Calculated properties

At the LAK on r2SCAN geometries level, an O atom (bonded to 1 In and 2 Ga; to 2 In and 2 Ga without the defect; 3.47 Å from the defect) at interstitial H (charge -1; as a hydroxyl; nearest metals In at 2.4 Å, In at 2.5 Å, In at 2.5 Å, In at 2.9 Å and Ga at 3.2 Å) in amorphous In-Ga-O with In:Ga = 2:1 (remark: such values missed their lab check; a learned potential made the glass; it may ionize in a larger cell; metals trap two of the electrons, and in HSE06 such forms are almost never as stable as charge +1; includes a lasting rearrangement of the glass) shows a C_Q(¹⁷O) of -4.07 MHz. At the r2SCAN meta-GGA level, an O atom (bonded to 2 In and 2 Ga; 2.84 Å from the defect) at interstitial H (charge -1; as H on metal; nearest metals In at 1.8 Å, Ga at 1.9 Å, Ga at 2.6 Å, In at 2.7 Å and Ga at 3.2 Å) in amorphous In-Ga-O with In:Ga = 1:2 (remark: such values missed their lab check; a learned potential made the glass; usually not the lowest form at this charge) shows a C_Q(¹⁷O) of 1.84 MHz and an EFG asymmetry parameter η of 0.58. At the r2SCAN meta-GGA level, an O atom (bonded to 1 In and 2 Ga; 2.96 Å from the defect) at interstitial H (charge -1; as a hydroxyl; nearest metals Ga at 2.2 Å, Ga at 2.3 Å, In at 2.7 Å, Ga at 3.3 Å and Ga at 3.6 Å) in amorphous In-Ga-O with In:Ga = 1:5 (remark: such values missed their lab check; a learned potential made the glass; the structure isn't a minimum in HSE06; it may ionize in a larger cell; metals trap two of the electrons, and in HSE06 such forms are almost never as stable as charge +1) shows a C_Q(¹⁷O) of 5.59 MHz and an EFG asymmetry parameter η of 0.47. At the r2SCAN meta-GGA level, an O atom (bonded to 3 In; 3.57 Å from the defect) at interstitial H (charge +1; as a hydroxyl; nearest metals In at 2.6 Å, In at 2.7 Å, In at 3.1 Å, In at 3.3 Å and In at 3.4 Å) in amorphous In2O3 (remark: such values missed their lab check; a learned potential made the glass; includes a lasting rearrangement of the glass) shows a C_Q(¹⁷O) of -3.48 MHz and an EFG asymmetry parameter η of 0.72. At the LAK on r2SCAN geometries level, an O atom (bonded to 2 Ga and 1 Zn; 3.76 Å from the defect) at interstitial H (charge -1; as a hydroxyl; nearest metals Zn at 2.3 Å, Zn at 2.4 Å, In at 2.6 Å, Ga at 2.6 Å and Ga at 2.7 Å) in a-InGaZnO (In:Ga:Zn = 2:3:1) (remark: such values missed their lab check; a learned potential made the glass; metals trap two of the electrons, and in HSE06 such forms are almost never as stable as charge +1; includes a lasting rearrangement of the glass; the sign means little, as η is near 1) shows a C_Q(¹⁷O) of 5.83 MHz. At the HSE06 on r2SCAN geometries level, an O atom (bonded to 2 In, 1 Ga and 1 Zn; 3.92 Å from the defect) at an O vacancy with one H 4.0 Å away (charge +1; as H on metal; the missing O was bonded to 1 In and 2 Zn; the metals nearest to the vacant site are Zn at 1.8 Å, In at 2.2 Å, Zn at 2.3 Å, In at 2.8 Å and Ga at 3.1 Å) in amorphous InGaZnO4 (cooled at 270 K/ps) (remark: such values missed their lab check; a learned potential made the glass; includes a lasting rearrangement of the glass) shows a C_Q(¹⁷O) of 2.55 MHz. According to HSE06 on r2SCAN geometries, an O atom (bonded to 3 Ga; 3.95 Å from the defect) at interstitial H (charge +1; as a hydroxyl; nearest metals Ga at 2.2 Å, Ga at 2.4 Å, Ga at 2.6 Å, Ga at 3.1 Å and Zn at 3.3 Å) in amorphous Ga-Zn-O with Ga:Zn = 2:1 (remark: such values missed their lab check; a learned potential made the glass) has a C_Q(¹⁷O) of 5.59 MHz. At the r2SCAN meta-GGA level, an O atom (bonded to 1 Ga and 2 Zn; 2.93 Å from the defect) at an O vacancy holding one H (charge +1; as H on metal; the missing O was bonded to 1 Ga and 2 Zn; nearest metals Ga at 1.8 Å, Zn at 1.9 Å, Zn at 2.4 Å, Zn at 3.3 Å and Zn at 3.4 Å) in amorphous Ga-Zn-O with Ga:Zn = 1:2 (remark: such values missed their lab check; a learned potential made the glass; the sign means little, as η is near 1) shows a C_Q(¹⁷O) of 3.65 MHz and an EFG asymmetry parameter η of 0.90. According to r2SCAN meta-GGA, an O atom (bonded to 4 In; 3.81 Å from the defect) at interstitial H (charge +1; as a hydroxyl; nearest metals In at 2.6 Å, In at 2.7 Å, In at 2.8 Å, In at 2.9 Å and In at 3.0 Å) in amorphous In-Zn oxide (In:Zn = 2:1) (remark: such values missed their lab check; a learned potential made the glass; the sign means little, as η is near 1) has a C_Q(¹⁷O) of 2.39 MHz and an EFG asymmetry parameter η of 0.95. According to r2SCAN meta-GGA, an O atom (bonded to 2 In and 2 Zn at 2.04 to 2.21 Å) in amorphous In-Zn-O with In:Zn = 1:2 (defect-free, quenched sample 4) (remark: such values missed their lab check; a learned potential made the glass) has a C_Q(¹⁷O) of 1.84 MHz and an EFG asymmetry parameter η of 0.82. At the HSE06 on r2SCAN geometries level, an O atom (bonded to 2 In and 1 Ga; 3.00 Å from the defect) at an O vacancy (charge 0; the missing O was bonded to 3 In and 1 Zn; nearest metals In at 1.9 Å, In at 2.2 Å, Zn at 2.5 Å, In at 2.6 Å and Ga at 3.2 Å) in a-InGaZnO (In:Ga:Zn = 4:1:1) (remark: such values missed their lab check; a learned potential made the glass) shows a C_Q(¹⁷O) of 5.37 MHz. According to LAK on r2SCAN geometries, an O atom (bonded to 1 In and 3 Ga; to 3 Ga without the defect; 3.89 Å from the defect) at an O vacancy (charge +2; the missing O was bonded to 1 In, 1 Ga and 1 Zn; nearest metals Ga at 2.0 Å, Zn at 2.3 Å, In at 2.8 Å, Ga at 3.1 Å and Zn at 3.1 Å) in a-InGaZnO (In:Ga:Zn = 1:4:1) (remark: such values missed their lab check; a learned potential made the glass; includes a lasting rearrangement of the glass; the sign means little, as η is near 1) has a C_Q(¹⁷O) of -4.18 MHz. At the HSE06 on r2SCAN geometries level, an O atom (bonded to 4 Zn at 1.96 to 2.08 Å) (the lower in coupling of 2 such) in amorphous In-Zn-O with In:Zn = 1:5 (defect-free, quenched sample 5) (remark: such values missed their lab check; a learned potential made the glass) shows a C_Q(¹⁷O) of -3.55 MHz. At the HSE06 on r2SCAN geometries level, an O atom (neighbours Zn at 1.89 Å (which has 4 O), Ga at 1.90 Å (5 O), Zn at 1.94 Å (4 O); 3.5 Å from the defect) at an O vacancy (charge 0; the missing O was bonded to 1 Ga and 3 Zn; nearest metals Zn at 1.6 Å, Ga at 1.6 Å, Zn at 2.4 Å, Zn at 2.4 Å and Ga at 3.2 Å) in amorphous Ga-Zn-O with Ga:Zn = 1:5 (remark: such values missed their lab check; a learned potential made the glass) shows a C_Q(¹⁷O) of 3.85 MHz and an EFG asymmetry parameter η of 0.35. At the HSE06 on r2SCAN geometries level, an O atom (bonded to 3 In and 1 Zn at 2.08 to 2.35 Å) in amorphous In-Zn-O with In:Zn = 1:3 (defect-free, quenched sample 5) (remark: such values missed their lab check; a learned potential made the glass) shows a C_Q(¹⁷O) of 2.23 MHz. At the HSE06 on r2SCAN geometries level, an O atom (bonded to 1 In and 3 Zn; 3.69 Å from the defect) at an O vacancy (charge +2; the missing O was bonded to 2 In and 1 Ga; nearest metals Ga at 1.8 Å, In at 2.4 Å, In at 2.6 Å, Zn at 3.2 Å and In at 3.5 Å) in a-InGaZnO (In:Ga:Zn = 5:1:6) (remark: such values missed their lab check; a learned potential made the glass) shows a C_Q(¹⁷O) of 3.30 MHz. At the HSE06 on r2SCAN geometries level, an O atom (bonded to 4 In; 3.04 Å from the defect) at an O vacancy (charge +2; the missing O was bonded to 3 In; nearest metals In at 1.9 Å, In at 2.1 Å, In at 3.0 Å, In at 3.6 Å and In at 3.7 Å) in amorphous In-Zn-O with In:Zn = 5:1 (remark: such values missed their lab check; a learned potential made the glass; includes a lasting rearrangement of the glass; the sign means little, as η is near 1) shows a C_Q(¹⁷O) of -3.29 MHz. According to HSE06 on r2SCAN geometries, an O atom (bonded to 1 In and 2 Ga; to 2 In and 2 Ga without the defect; 1.93 Å from the defect) at an O vacancy (charge +2; the missing O was bonded to 3 In and 1 Ga; nearest metals In at 2.4 Å, In at 2.4 Å, Ga at 2.5 Å, In at 2.6 Å and Ga at 3.1 Å) in amorphous In-Ga oxide (In:Ga = 1:1) (remark: such values missed their lab check; a learned potential made the glass; includes a lasting rearrangement of the glass) has a C_Q(¹⁷O) of 4.82 MHz. According to r2SCAN meta-GGA, an O atom (bonded to 1 In and 2 Ga; 2.83 Å from the defect) at an O vacancy holding one H (charge -1; as H on metal; the missing O was bonded to 3 In and 1 Zn; nearest metals In at 2.0 Å, Zn at 2.2 Å, In at 2.3 Å, In at 2.3 Å and Ga at 3.0 Å) in a-InGaZnO (In:Ga:Zn = 3:1:1) (remark: such values missed their lab check; a learned potential made the glass; it may ionize in a larger cell; metals trap two of the electrons, and in HSE06 such forms are almost never as stable as charge +1; includes a lasting rearrangement of the glass) has a C_Q(¹⁷O) of 4.49 MHz and an EFG asymmetry parameter η of 0.27. At the r2SCAN meta-GGA level, an O atom (bonded to 2 In and 2 Zn; 2.76 Å from the defect) at interstitial H (charge -1; as H on metal; nearest metals Zn at 1.7 Å, Zn at 1.8 Å, Zn at 2.8 Å, Zn at 3.1 Å and In at 3.5 Å) in amorphous In-Zn-O with In:Zn = 1:1 (remark: such values missed their lab check; a learned potential made the glass; usually not the lowest form at this charge) shows a C_Q(¹⁷O) of 1.28 MHz and an EFG asymmetry parameter η of 0.60. According to r2SCAN meta-GGA, an O atom (bonded to 1 In and 2 Ga; 2.79 Å from the defect) at an O vacancy holding one H (charge -1; as H on metal; the missing O was bonded to 2 In and 2 Ga; nearest metals Ga at 1.6 Å, Ga at 1.7 Å, In at 2.5 Å, In at 2.9 Å and In at 3.5 Å) in a-InGaZnO (In:Ga:Zn = 3:2:1) (remark: such values missed their lab check; a learned potential made the glass; metals trap two of the electrons, and in HSE06 such forms are almost never as stable as charge +1; includes a lasting rearrangement of the glass) has a C_Q(¹⁷O) of 4.47 MHz and an EFG asymmetry parameter η of 0.71. At the LAK on r2SCAN geometries level, an O atom (bonded to 2 Ga and 1 Zn; 3.84 Å from the defect) at interstitial H (charge -1; as H on metal; nearest metals Zn at 1.7 Å, Zn at 1.8 Å, Ga at 3.0 Å, Ga at 3.1 Å and Ga at 3.1 Å) in amorphous Ga-Zn-O with Ga:Zn = 1:1 (remark: such values missed their lab check; a learned potential made the glass; usually not the lowest form at this charge) shows a C_Q(¹⁷O) of 4.61 MHz. At the r2SCAN meta-GGA level, an O atom (bonded to 3 Ga; 3.06 Å from the defect) at an O vacancy holding one H (charge -1; as H on metal; the missing O was bonded to 3 Ga; nearest metals Ga at 1.4 Å, Ga at 1.7 Å, Ga at 2.1 Å, Ga at 3.1 Å and Ga at 3.5 Å) in amorphous Ga2O3 (remark: such values missed their lab check; a learned potential made the glass; metals trap two of the electrons) shows a C_Q(¹⁷O) of 5.29 MHz and an EFG asymmetry parameter η of 0.83. According to LAK on r2SCAN geometries, an O atom (neighbours Ga at 1.85 Å (which has 5 O), Ga at 1.87 Å (4 O), Ga at 2.02 Å (5 O); 1.45 Å from the defect) at an O vacancy (charge +2; the missing O was bonded to 3 Ga; nearest metals Ga at 1.8 Å, Ga at 2.0 Å, Ga at 2.4 Å, Ga at 3.2 Å and Ga at 3.2 Å) in amorphous Ga-Zn-O with Ga:Zn = 5:1 (remark: such values missed their lab check; a learned potential made the glass) has a C_Q(¹⁷O) of 5.63 MHz and an EFG asymmetry parameter η of 0.20. At the HSE06 on r2SCAN geometries level, an O atom (bonded to 3 In and 1 Zn at 2.01 to 2.24 Å) in a-InGaZnO (In:Ga:Zn = 5:1:3) (defect-free, quenched sample 6) (remark: such values missed their lab check; a learned potential made the glass) shows a C_Q(¹⁷O) of -2.47 MHz. At the HSE06 on r2SCAN geometries level, an O atom (bonded to 3 In and 1 Zn; 2.82 Å from the defect) at an O vacancy holding one H (charge +1; as H on metal; the missing O was bonded to 3 In and 1 Ga; nearest metals Ga at 1.9 Å, In at 2.2 Å, In at 2.3 Å, In at 2.7 Å and Zn at 3.0 Å) in a-InGaZnO (In:Ga:Zn = 3:1:2) (remark: such values missed their lab check; a learned potential made the glass) shows a C_Q(¹⁷O) of -2.44 MHz. According to LAK on r2SCAN geometries, an O atom (bonded to 3 Ga; 3.48 Å from the defect) at an O vacancy holding two H (charge 0; as two H on metals; the missing O was bonded to 1 Ga and 3 Zn; nearest metals Zn at 1.7 Å, Zn at 2.0 Å, Ga at 2.3 Å, Zn at 2.9 Å and Ga at 3.2 Å) in a-InGaZnO (In:Ga:Zn = 1:3:2) (remark: such values missed their lab check; a learned potential made the glass) has a C_Q(¹⁷O) of 5.39 MHz. According to LAK on r2SCAN geometries, an O atom (bonded to 2 In and 1 Zn; to 3 In and 1 Zn without the defect; 2.87 Å from the defect) at an O vacancy (charge +2; the missing O was bonded to 1 In and 3 Zn; nearest metals Zn at 2.0 Å, Zn at 2.0 Å, In at 2.4 Å, Zn at 2.5 Å and Zn at 2.9 Å) in amorphous In-Ga-Zn oxide (In:Ga:Zn = 1:3:6) (remark: such values missed their lab check; a learned potential made the glass) has a C_Q(¹⁷O) of 4.58 MHz.